Calculated properties

According to r²SCAN, CdZn4Se3Te2 (space group Cm) has a ρ of 5.517 g/cm^3, an average nearest-neighbor distance ⟨dNN⟩ of 2.519 Å, a lattice constant a of 13.87 Å, a unit cell dimension b of 4.187 Å, a c lattice constant of 10.33 Å and a conventional-cell β of 119.7 degrees.
At the mBEEF level, SrTiSb2O8 (space group C2/c) (remark: doubtful: it includes the strain energy of another functional's geometry) shows a ΔHf of -2.2 eV/atom.
At the SG4 level, Hf3Al (space group Pm-3n) (remark: without LO-TO splitting) shows a highest-frequency Γ mode without LO–TO splitting of 251 1/cm.
At the TASK level, BaSrPb4O6 (space group Amm2) (on the lattice of BaSrSn4O6) shows an effective mass of electrons of 0.35 m₀.
At the GGA-PBEsol level, B7As3Sb4 (space group R3) (-3.6% biaxial strain in the (0001) plane) shows a harmonic mean of the directional hole effective masses of 0.244 m₀ and an average in-plane stress (tensile positive) of -12.81 GPa.
According to GGA-PBEsol, Ir4Ru5 (space group I4/mmm) has an average volume per atom of 14 Å3/atom.
At the rVV10 level, C10H6Ga2F4N4 (space group C2/m) (+1.5% uniaxial strain along [001]) shows an average volume per atom of 12 Å3/atom.
At the EV93 level, RbCdCl2Br (space group P4/mmm) (-1% uniaxial strain along [001]) shows a harmonic mean of the directional hole effective masses of 0.607 m₀.
According to vdW-DF-cx, ZnCu4In (space group F-43m) (remark: doubtful: it includes the strain energy of another functional's geometry) has a ΔHf of 0.0 eV/atom.
According to SevenNet-l3i5 (machine-learned potential), Rb2VBr5 (space group I4mm) has an average volume per atom of 38 Å3/atom.
At the vdW-DF-cx level, K4OBr2 (space group I4/mmm) (+2% uniaxial strain along [110]) shows an effective mass of electrons of 0.40 m₀.
According to GGA-PBEsol, MoCo3B2 (space group P6/mmm) has a ΔHf of -0.3 eV/atom.